We ran HSE06 on interstitial H in Na2BeB2O5 (C2/c) and found that its (+/-) defect level above the top of the valence band is 4.11 eV and its (+/-) defect level below the bottom of the conduction band is 2.65 eV.
We ran r2SCAN on the Pd2YGeSi (101) surface (I4mm) (terminated by Pd over Ge) and found that its vacuum work function is 4.82 eV.
When the ZnSbAsO6 (10-12) surface (P-31c) (terminated by 2 O over O) is calculated with r2SCAN, the surface relaxation Δz of the outer O atoms (relative to the slab center, outward positive) is 0.00 Å.
When the C15 Laves phase Rh2Ba (111) surface (terminated by a half layer of Rh over Ba) is calculated with r2SCAN, the average surface stress (f_xx + f_yy)/2 (positive in tension) is 0.7 N/m.
We ran r2SCAN with HSE06 band edges on N on S's site in ZrP2S6 (P42/m) (site 8k at 0.21 0.31 0.18, in the growth that favours it most) (remark: further charges may be stable) and found that its E_f(q = +2, E_F = E_VBM) is 1.92 eV, its E_f(q = +1, E_F = E_VBM) is 1.51 eV and its E_f(q = -1, E_F = E_VBM) is 2.92 eV.
We ran r2SCAN with HSE06 band edges on a Ga-on-Si antisite defect (Ga_Si) in Ga2BaSi2O8 (C2/c) (8f site at (0.14, 0.07, 0.9)) and found that its no. of unpaired e⁻ (charge +2) is 1, its no. of unpaired e⁻ (charge +1) is 0.00, its no. of unpaired e⁻ (charge 0) is 1 and its no. of unpaired e⁻ (charge -1) is 0.00.
When C7H7N2O8Pr (P-1) is calculated with r2SCAN+rVV10, the exfoliation energy of the unrelaxed monolayer is 42.8 meV Å⁻², the basal spacing of the crystal is 6.18 Å and the closest interlayer contact distance is 1.72 Å.
We ran HSE06 on N on B's site in h-BN (P63/mmc) and found that its (+/0) defect level above the top of the valence band is 1.98 eV and its (+/0) defect level below the bottom of the conduction band is 3.57 eV.
When a Ba-on-Ni antisite defect (Ba_Ni) in 2H-barium nickel trioxide is calculated with r2SCAN with HSE06 band edges, the luminescence band width at 300 K for capture of a hole by the defect with charge 0 is 0.45 eV.
When the skutterudite iridium triphosphide (110) surface (terminated by a half layer of P over 2 P, from the bulk band edges) is calculated with HSE06, the electron affinity χ is 3.83 eV.
We ran r2SCAN on the Pt7MgGe2 (101) surface (I4/mmm) (terminated by a half layer of Mg over Pt) and found that its average surface stress (f_xx + f_yy)/2 (positive in tension) is 1.2 N/m.
When diffusion of the Si_Y-Vac_Y complex in yttrium oxide fluoride (YOF) (rhombohedral, q = -2) is calculated with HSE06 (remark: this method missed its lab check), the migration energy within the (0 0 1) plane is 2.83 eV.
When the (100) surface of Ba2InGa4Al3 (P-4m2) (ending in BaInGa2Al over BaGa2Al2 and, on the other side, ending in BaGa2Al2 over BaInGa2Al) is calculated with r2SCAN, the γ_avg is 0.77 J/m2 and the mean tensile surface stress τ (in-plane average) is 1.3 N/m.
We ran r2SCAN on the (10-10) surface of TiCuSn (P63mc) (ending in CuSn over 2 Ti) and found that its surface relaxation Δz of the outer Cu atoms (relative to the slab center, outward positive) is 0.13 Å and its surface relaxation Δz of the outer Sn atoms (relative to the slab center, outward positive) is 0.08 Å.
When the BiKO2 (001) surface (C2/c) (terminated by O over KBi, from the bulk band edges) is calculated with r2SCAN, the VBM depth below vacuum is 4.45 eV.
When the (20-1) surface of Ag2In2Se3S (C2) (ending in Ag over S, from the bulk band edges) is calculated with r2SCAN+rVV10, the electron affinity χ is 5.15 eV.
When C substituting for P (C_P) in CaSr2P2 (Ibam) is calculated with r2SCAN+rVV10 with HSE06 band edges, the luminescence band width at 300 K for capture of a hole by the defect with charge -1 is 0.35 eV.
We ran HSE06 on the SnPbS3 (100) surface (Pnma) (terminated by Pb over S, from the bulk band edges) and found that its VBM depth below vacuum is 5.92 eV.
When a pair made of La substituting for Hf and Sc substituting for Hf (La_Hf–Sc_Hf) in ferroelectric orthorhombic hafnium(IV) oxide is calculated with HSE06, the pairing energy for Fermi energy at mid-gap (energy cost of separating the pair) is -0.11 eV and the pairing energy for Fermi energy at the conduction band edge (energy cost of separating the pair) is -0.11 eV.
When a W interstitial (W_i) in zinc-blende cadmium monosulfide (at the allowed chemical potentials that minimize its formation energy) is calculated with r2SCAN with HSE06 band edges (remark: further charges may be stable), the formation energy (E_F = E_g/2) is 4.37 eV.
When a neutral Y vacancy defect (Vac_Y) in B2 MgY (under yttrium-rich conditions) is calculated with r2SCAN, the unrelaxed formation energy E_f is 2.11 eV.
When a random alloy of Pt3In0.5Zr0.5 (Pm-3m) is calculated with r2SCAN, the formation energy from the elements is -0.81 eV/atom.
We ran r2SCAN with HSE06 band edges on a Mo-on-Dy antisite defect (Mo_Dy) in MoDyO4Cl (C2/m) and found that its number of unpaired electrons outside 4f shells in charge state +3 is 0.00, its number of unpaired electrons outside 4f shells in charge state +2 is 1, its number of unpaired electrons outside 4f shells in charge state +1 is 2 and its number of unpaired electrons outside 4f shells in charge state 0 is 3.
We ran r2SCAN on the (100) surface of Heusler Co2TiSn (Fm-3m) (ending in half a plane of Co over TiSn) and found that its surface energy per unit area is 2.42 J/m2.
We ran r2SCAN on the In3P2O8 (100) surface (I-43d) (terminated by a half layer of O over P, 2 O, 3 In, 2 O, P, 4 O and P) and found that its surface relaxation Δz of the outer O atoms (relative to the slab center, outward positive) is -0.04 Å.
We ran r2SCAN with HSE06 band edges on C on O's site in A-type Y2O3 (P-3m1) (site 1a at 0 0 0, in the growth that favours it most) (remark: further charges may be stable) and found that its E_f(q = +4, E_F = E_VBM) is -7.29 eV, its E_f(q = +3, E_F = E_VBM) is -4.83 eV, its E_f(q = +2, E_F = E_VBM) is -2.46 eV, its E_f(q = +1, E_F = E_VBM) is 0.24 eV, its E_f(q = 0, E_F = E_VBM) is 2.95 eV and its E_f(q = -1, E_F = E_VBM) is 5.68 eV.
We ran HSE06 on Zn on S's site in MgZnS2 (P-4m2) (remark: further charges may be stable) and found that its (4+/2+) defect level above the top of the valence band is 0.41 eV, its (4+/2+) defect level below the bottom of the conduction band is 3.40 eV, its (2+/+) defect level above the top of the valence band is 2.20 eV, its (2+/+) defect level below the bottom of the conduction band is 1.61 eV, its (+/0) defect level above the top of the valence band is 2.55 eV and its (+/0) defect level below the bottom of the conduction band is 1.25 eV.
When the (110) surface of K2S3 (Cmc21) (ending in K over S and S) is calculated with r2SCAN+rVV10, the surface relaxation Δz of the outer K atoms (relative to the slab center, outward positive) is -0.18 Å.
We ran r2SCAN on the (010) surface of Ba3F8 (Cm) (ending in half a plane of BaF2 over F) and found that its occupied surface-state level above the bulk VBM is 0.21 eV, its lowest empty surface level below the bottom of the conduction band is 0.20 eV and its average surface stress (f_xx + f_yy)/2 (positive in tension) is 0.2 N/m.
We ran DD-RSH-CAM on P on Ga's site in GaAl4P5 (Imm2) and found that its (2+/+) defect level above the top of the valence band is 1.41 eV, its (2+/+) defect level below the bottom of the conduction band is 1.04 eV, its (+/0) defect level above the top of the valence band is 1.57 eV, its (+/0) defect level below the bottom of the conduction band is 0.88 eV, its (0/-) defect level above the top of the valence band is 2.43 eV and its (0/-) defect level below the bottom of the conduction band is 0.02 eV.
When the Bi2O6S (110) surface (C2/c) (terminated by O (out of 5 O) over O (out of OS), S (out of OS), 4 O (out of 5 O) and Bi) is calculated with r2SCAN, the surface energy per unit area is 0.48 J/m2.
When a P-on-As antisite defect (P_As) in BeSiAsP (I2_12_12_1) (at the allowed chemical potentials that minimize its formation energy) is calculated with r2SCAN with HSE06 band edges, the formation energy (E_F = E_g/2) is -0.06 eV.